Simulation summary

bare Ru(0001) as against amorphous Ta₂O₅ with 4.7 × 10¹⁴ OH/cm², initial uptake of tricarbonyl(trimethylenemethane)ruthenium after the inhibitor acetylacetone (enol) (100 Pa; a layer with a one-molecule gap in each cell wherever it stays), precursor at 10 Pa; transition-state theory on r²SCAN+rVV10 (no better than guessing on published processes) (remark: this method missed its lab check on sticking probabilities; first steps on ideal surfaces, not a film's selectivity; one patch of a glass that a learned potential made; the limits are for a further step that takes 1 s or no time; the slab has a lower form; this approach missed its lab check on selectivity; uptake on Ru(0001) is rough); lower bound on the uptake rate on Ru(0001) relative to that on Ta₂O₅ at 150 °C, as log10: 9.4; upper bound on log10 of the uptake-rate ratio, Ru(0001) to Ta₂O₅, at 150 °C: 12.3